Simulation summary

| formula | space group | system | theory | remark | result |
|---|---|---|---|---|---|
| O-deficient orthorhombic Pca2_1 ZrO2 with uncompensated vacancies on 1.56% of the O sites | - | (111) film, biaxial strain of +2%, Zr32O63 cell, uniform switching where the spacer layers take over the polar role and vice versa | LDA | the same calculation in r2SCAN+rVV10 missed its lab check; real films switch at far lower fields | forward-switching intrinsic Ec, from the steepest gradient of the energy–polarization path 8.3 MV/cm; backward intrinsic coercive field (maximum-slope estimate from the switching path) 6.9 MV/cm |
| Ta(N(CH3)2)4(NH3)* → Ta(N(CH3)2)3(NH3)* + N(CH3)2* over N-terminated ε-TaN(10-11) | - | - | optB88-vdW//rev-vdW-DF2 | this method puts whole depositions too far uphill | reaction energy with each species adsorbed separately -2.30 eV |
| amorphous indium zinc oxide with an atomic In:Zn ratio of 5:1 | - | In atom (bonded to 5 O and 1 H; to 6 O without the defect; 2.05 Å from the defect) at an O vacancy holding one H (charge +1; as H on metal; the missing O was bonded to 3 In; nearest metals In at 2.0 Å, In at 2.0 Å, In at 2.2 Å, Zn at 3.3 Å and In at 3.6 Å) | r²SCAN | such values missed their lab check, which had only other elements; a learned potential made the glass | ¹¹⁵In quadrupolar coupling constant C_Q -140 MHz; asymmetry parameter of the nuclear quadrupole interaction 0.23 |
| monoclinic zirconium(IV) oxide | - | Tc(Zr), spin magnetic moments of 1 and 2 μB in charge states +2 and +1, respectively | DD-r2SCAN | - | ΔQ (+2/+1) 2.11 amu^½ Å; largest atom displacement on changing charge state, +2/+1 0.13 angstrom |
| CdF2(111) slab | - | ligand transfer F* + AlCl(CH3)2 → Cl* + AlF(CH3)2, which hands Cl to a top Cd atom (originally bonded to 7 F), 1.50 nm² slab cell | RPBE//r2SCAN+rVV10 | r2SCAN+rVV10 missed its lab check on barriers; no saddle was found | reaction barrier with respect to the adsorbed reactant 0.00 eV |
| cubic Au (gold) | Fm-3m | substitutional Sc solute on the Au site at a coherent (111) twin boundary, vs. its position in the bulk host | r2SCAN (VASP) | not checked against measurements | E_seg (hexagonal stacking, 0.0 Å from the fault midplane) 0.026 eV; relative energy of the site with local cubic stacking at a distance of 2.4 Å from the middle of the fault -0.009 eV; relative energy of the site with local cubic stacking at a distance of 4.8 Å from the middle of the fault -0.005 eV |
| HCOOH* → HCO* + OH* on the Ru(10-15) surface with 1.8 (Cp) nm⁻² preadsorbed | - | slab cell with a surface area of 1.69 nm² | harmonic transition-state theory on r2SCAN+rVV10//rev-vdW-DF2 | the same calculation in rev-vdW-DF2 missed its lab check on clean surfaces' barriers; any barrier to entering the layer is left out | log10 of the reactive sticking coefficient at 300 °C, neglecting site blocking by the layer 0.0 |
| the aqueous cleavage of the Si-N bond of Si(CH3)(NH2)2-NHSiH3 (a cluster model of SiCN) by HO2⁻ (keeping its O-O bond) | - | 3 further explicit waters, etchant at 1 mol/L, associative path | LC-ωPBE-D3(BJ)/SMD//B3LYP-D4 | this method missed its lab check; in ωB97M-V/SMD it lies below a neighboring minimum, so is no barrier from that side | ΔG(separated reactants → Si-N cleavage TS3) at 25 °C 65.9 kJ/mol |
| transition state of the gas-phase abstraction Rh(acac)(cod) + CH3 → Rh(CH3C(O)CHC(CH2)O)(cod) + CH4 | - | doublet path; acac: acetylacetonate, cod: 1,5-cyclooctadiene | ωB97X-D3(BJ) | - | imaginary frequency magnitude 1657 cm⁻¹; Hirshfeld fragment charge (first reactant) -0.02 e; sum of atomic spin populations over the first reactant 0.46 |
| H-covered Si(001)-2×1 | - | reaction GeH3(g) + H* → GeH4(g) (abstraction by a radical) at a surface Ge atom next to Si, 2.36 nm² cell | r2SCAN+rVV10 | - | μz(TS) − μz(initial surface) per cell with z pointing out of the surface -0.03 e Å; net Hirshfeld charge on the reacting H centre at the saddle point -0.07 e; change in outward dipole moment per cell from the pre-reaction to the post-reaction surface (any gaseous product removed) -0.01 e Å |
| cubic RuAl (ruthenium monoaluminide) | Pm-3m | Zr randomly substituted for Al, 24% of Al sites, equivalent to 11.8 per 100 total lattice sites | r2SCAN on PBEsol geometries | - | g(EF), electronic density of states per atom at the Fermi level 0.72 states/(eV atom) |
| perovskite-phase BaZrO3 with Zn occupying 1 of the Ba sites in 8 formula units | - | σ = 0, SG P1, apc ≤ bpc ≤ cpc | r2SCAN+rVV10 | not checked against measurements; includes local shifts around the defects | mean Zr polar displacement along the a axis 0.012 angstrom; mean Zr polar displacement along the b axis 0.045 angstrom; mean Zr polar displacement ⟨uc⟩ 0.060 angstrom |
| zinc-blende indium monoantimonide | - | Cd(In) | HSE06 | - | nearest-neighbor Cd-Sb distance (charge state -1) 2.79 angstrom; cadmium displacement from the lattice site in the -1 charge state 0.01 angstrom |
| ligand-exchange pathway from SiHCl3 + BBr3 to SiHBrCl2 + BBr2Cl in the gas phase | - | - | r2SCAN-D4//ωB97X-D3(BJ) | not checked against measurements | ΔHr(T = 298 K) -4.3 kJ/mol |
| amorphous gallium zinc oxide with an atomic Ga:Zn ratio of 5:1 | - | Zn atom (neighbours O at 1.89, 1.92, 1.98 and 2.01 Å; nearest metal Ga at 2.86 Å), sample 5, generated by quenching, no defect introduced | HSE06 ΔSCF on r2SCAN geometries | not checked against measurements; a learned potential made the glass | zinc 2p core-level binding energy minus its mean value in the film without defects 0.04 eV |
| amorphous In-Zn oxide (In:Zn = 1:5) | - | O atom (of those within 4 Å) whose 1s level changes most at interstitial H (charge -1) | r²SCAN | such values missed their lab check; a learned potential made the glass; some sites aren't minima in HSE06; some sites include a lasting rearrangement of the glass; most sites probably have a lower form | average absolute quadrupolar coupling constant C_Q of O-17, 7 sites bonded to 4 Zn 2.62 MHz |
| amorphous 1:3:2 indium-gallium-zinc oxide | - | Zn atom (bonded to 4 O; to 5 O without the defect; 2.27 Å from the defect) at an O vacancy (charge 0; the missing O was bonded to 2 Ga and 2 Zn; nearest metals Zn at 1.5 Å, Ga at 1.5 Å, Zn at 2.3 Å, Ga at 2.3 Å and Ga at 3.5 Å) | r²SCAN | not checked against measurements; a learned potential made the glass; with the core hole its sign may differ | initial-state Zn 1s core-level binding energy shift relative to the Zn average in the defect-free film 0.66 eV; initial-state chemical shift of the Zn 1s XPS binding energy from the same atom's defect-free value 0.36 eV |
| bare β-Ga2O3 (010) surface | - | surface Ga atom (bonded to 3 O, and to N of the adsorbate; level with the adsorbate-free surface's top heavy atom) beside the adsorbed product of the step NH3 → NH2* + H* (NH3 dissociates at a bond to H), coverage = 0.73/nm2 | r2SCAN ΔSCF on r2SCAN+rVV10 geometries | its lab check passed, but had no case like this; the surface is metastable, as it has a lower form; the product may have lower forms | ΔBE(Ga 2p3/2) vs. the substrate peak -0.07 eV; initial-state contribution to the substrate-referenced gallium 2p3/2 binding-energy shift -0.09 eV; screening component of the substrate-referenced gallium 2p3/2 binding-energy shift 0.02 eV |
| aqueous-phase scission of the silicon–oxygen bond in SiF3-OSi(OH)3 (a molecular model for SiO2) by the OH⁻ ion | - | 1 M etchant, 6 more waters treated explicitly, associative channel | LC-ωPBE-D3(BJ)/SMD//B3LYP-D4 | this method missed its lab check; no saddle was found, so a constrained structure stands in for it; in ωB97M-V/SMD it lies below a neighboring minimum, so is no barrier from that side | Gibbs free energy of TS6 (Si-O bond cleavage) relative to the separated reactants at 25 °C -47.5 kJ/mol |
| antimony in place of an tantalum atom in amorphous TaC | - | sample mean, one value per site | PBEsol on r2SCAN geometries | not checked against measurements; a learned potential made the glass; sites were chosen for an easy hop of the host's atom | impurity–vacancy binding energy with a neighboring V_Ta (positive values mean attraction) 0.76 eV |
| gaseous Sb(NEtMe)2(OH) | - | name: bis(ethylmethylamido)(hydroxo)antimony | binary-encounter-Bethe (BEB) theory on G0W0 levels//ωB97X-D3(BJ) | not checked against measurements | electron collisional ionisation rate coefficient in a Maxwellian plasma with kT_e = 2 eV 9.7e-16 m³/s; electron collisional ionisation rate coefficient in a Maxwellian plasma with kT_e = 3 eV 6.8e-15 m³/s; electron collisional ionisation rate coefficient in a Maxwellian plasma with kT_e = 5 eV 4.1e-14 m³/s; electron collisional ionisation rate coefficient in a Maxwellian plasma with kT_e = 10 eV 2.1e-13 m³/s |
| Bi atom dissolved interstitially in amorphous W2C | - | atom relaxed after insertion at the largest voids, unweighted mean over sites | r²SCAN | this method missed its lab check; a learned potential made the glass; an estimate, as the glass settled further at some sites; other atoms move most in some hops; single hops understate the barrier to diffusion | solution energy at the transition state of the lowest-barrier hop (bulk Bi reference) 6.22 eV |
| hexagonal Ti2AlN | P63/mmc | Ir(Ti) | r²SCAN | not checked against measurements | solution energy of Ir relative to bulk Ir and bulk Ti 2.44 eV |
| hydroxylated α-cristobalite SiO2(101) (single silanols, 4.9 OH/nm²) | - | Cl atom (in C6H18ClInSbSi2; bonded to In; accepting an H bond from O) of the adsorbed product of the step O-InCl2* + Sb(SiMe3)3 → O-InCl(Sb(SiMe3)2)* + SiMe3Cl (earlier: InCl3 monomer binds at O-H and loses Cl as HCl), coverage = 0.61/nm2 | HSE06 ΔSCF on r2SCAN+rVV10 geometries | its lab check passed, but had no case like this; the product may have lower forms; less sure, as electrons probably drifted into a level that the hole pulls down | binding energy Eb of the chlorine 2p3/2 level with respect to the vacuum level of the surface without adsorbates (calibrated to one measured line) 204.38 eV |
| (CH3)2NNH2(ads) → CH3N(CH2)NH2(ads) + H(ads) on the Co(0001) surface | - | - | optB88-vdW//rev-vdW-DF2 | the same calculation in rev-vdW-DF2 missed its lab check | activation barrier relative to the adsorbed reactant 0.89 eV; energy of the activated complex relative to the reactant in the gas phase -0.45 eV |
| cubic RuSi (ruthenium monosilicide) | Pm-3m | Ni(Ru), rich limits from the elemental reference phases or the onset of spontaneous vacancy formation, neglecting secondary compound phases | PBEsol on r2SCAN geometries | not checked against measurements | solution energy of Ni under Ru-rich conditions, relative to bulk Ni 0.86 eV; solution energy of Ni under Si-rich conditions, relative to bulk Ni -0.06 eV |
| a regular O atom near the interface of amorphous SiO2 on β-Ga2O3(-201) | - | 0.4 Å into the amorphous SiO2 from interface 1, total charge +1, reaction: O-H → H on another O, sought towards the channel's middle | r²SCAN | one path at one site in one model; not checked against measurements | Ea,rev 0.41 eV |
| H interstitial in an amorphous In-Nb mixed oxide (In:Nb = 5:1 by moles of metal) | - | site-averaged value | DD-PBE0 | a learned potential made the glass; leaves out levels buried in the valence band, so may be too shallow | ε_occ(H) − E_CBM, q = -1 -3.01 eV |
| SiO2 on the polar faces of Al0.25Ga0.75N | - | N atom (bonded to 1 Al at 1.80 Å and 3 Ga at 1.90 to 1.96 Å; 1.9 Å from the defect's centre; 1.6 Å into the Al0.25Ga0.75N from the interface at the metal face (0001) of Al0.25Ga0.75N) at a Ga dangling bond (backed by three N) (charge +1; 0.7 Å into the Al0.25Ga0.75N from the interface at the metal face (0001) of Al0.25Ga0.75N) in a stack | PBEsol ΔSCF on HSE06 geometries | atoms' shifts narrowly missed their lab check; one small model of the interface | N 1s core-level shift relative to the mean binding energy inside defect-free Al0.25Ga0.75N 0.32 eV; N 1s binding energy shift due to initial-state effects, relative to the line averaged over the Al0.25Ga0.75N interior before the defect is introduced 0.09 eV; N 1s CLS, final-state term (zero at the mean line inside defect-free Al0.25Ga0.75N) 0.23 eV |
| TiN(111), with a full layer of O in the places of the next N, and H on one O in three | - | Si atom (in Cl5Si2; bonded to 2 Cl and Si, and to O of the surface) of the adsorbed product of the step O-H* + Si2Cl6 → O-Si(SiCl3)Cl2* + HCl (SiCl3 = trichlorosilyl), coverage 1.08 per nm² | RPBE ΔSCF on r2SCAN+rVV10 geometries | its lab check passed, but had no case like this; an idealized termination; the product may have lower forms | Si 2p3/2 BE (vs. EF, one-point calibration to experiment) 102.79 eV |
| bare Al(111) | - | C atom (bonded to 2 H, O and C; one of 4 alike) of intact adsorbed Si(OEt)4, coverage 0.91 per nm² | PBEsol ΔSCF on r2SCAN+rVV10 geometries | not checked against measurements; the hole is probably overscreened in this small cell | core-level C 1s binding-energy shift (relative to C bonded to 2 H, O and C in gaseous Si(OEt)4, after adding the adsorbate-free surface's work function) -0.43 eV |
| FeF3(01-12) at its fivefold site | - | reaction FeCl* + F* + HCl(g) → FeCl2* + HF(g) at a top Fe atom (originally bonded to 5 F), 1.33 nm² cell | ωB97M-V//r2SCAN+rVV10 | not checked against measurements; a state may be metastable | reaction energy for uptake of the ligand 0.17 eV |